Compound	Case	Method	Remark	Cl–W bond length [Å]	Bond length between adsorbate Cl and surface Ru [Å]	Vertical distance above the highest heavy atom of the adsorbate-free surface [Å]
O-precovered Ru(0001) (0.25 ML, hcp sites, 2×2)	Cl atom (in Cl4W; bonded to W, and to Ru of the surface) of reacted WCl6 (split into Cl4W (on O and Ru) and 2 × Cl (on Ru)), θ = 0.99 nm⁻²	r²SCAN+rVV10	other products may be lower	2.34	2.41	1.3